Task: estimate the DFT (r2SCAN) result for cubic ordered Mg₀.₂₅Zn₀.₇₅Se [P-43m].
Answer: mean atomic volume 23.6 Å3/atom